DFT results

According to DFT (r2SCAN), a Ge dangling bond (backed by two Si and one Ge) with N in place of the Ge near the interface of SiO2 on relaxed Si0.75Ge0.25(001) (located in Si0.75Ge0.25, interface 1 at a distance of 0.9 Å) (remark: one site in one model; one charge is only metastable; the same calculation in HSE06 missed its lab check) has a (0/-1) charge transition level above the VBM of Si0.75Ge0.25 of 1.03 eV, a (0/-2) charge transition level above the VBM of Si0.75Ge0.25 of 0.99 eV and a (-1/-2) charge transition level above the VBM of Si0.75Ge0.25 of 0.95 eV.
At the TASK level, Pt on Si's site near the interface of HfO2/SiO2 on Si0.75Ge0.25(001) strained to Si (3.1 Å into the Si0.75Ge0.25 from interface 1, the upper (001) face of Si0.75Ge0.25 against SiO2) (remark: one site in one model) shows a (0/-1) charge transition level above the VBM of Si0.75Ge0.25 of 0.51 eV and a (-1/-2) charge transition level above the VBM of Si0.75Ge0.25 of 0.82 eV.